{"formula": "the gas-phase reaction SiCl2F2 → SiClF2 + Cl", "xc": "optB88-vdW//PBE0-D3(BJ)", "reaction enthalpy at 298 K [kJ mol⁻¹]": 454.1}